Simulation summary

## monoclinic Pt₃S₂Se₄ (space group Cm), (010) surface plane, thickness t = 3.7 Å
DFT-LDA results
theoretical band gap: 0.2 eV

## hexagonal ordered MgS₀.₅Te₀.₅ (space group P6̄m2)
HSE06+D3(BJ) results
theoretical band gap: 1.8 eV